DFT results

compound; case; theory; remark; ¹⁷O C_Q [MHz]; EFG asymmetry parameter η
a-InGaZnO4 (cooling rate 270 K/ps); "O atom (neighbours Zn at 1.95 Å (which has 3 O), Zn at 2.07 Å (4 O), In at 2.16 Å (5 O), In at 2.20 Å (5 O); 2.7 Å from the defect) at an O vacancy holding two H (charge 0; as two H on metals; the missing O was bonded to 1 In, 1 Ga and 2 Zn; nearest metals Ga at 1.8 Å, Zn at 2.0 Å, In at 2.2 Å, Zn at 2.3 Å and In at 3.6 Å)"; r2SCAN; "such values missed their lab check; a learned potential made the glass"; 1.54; 0.73